{"compound": "ordered CdCl1.5Br0.5", "space_group": "No. 156", "system": "point defect S_Br, 1 out of 4", "method": "LDA", "remark": "doubtful: it includes the strain energy of another functional's geometry", "energy of substitution [eV]": 2.48}
{"compound": "Ti3Pd5 intermetallic", "space_group": "No. 123", "system": "point defect Sc_Ti (next to 10 Pd and 4 Ti), 1 out of 12", "method": "PBE", "remark": "doubtful: it includes the strain energy of another functional's geometry", "energy of substitution [eV]": -0.45}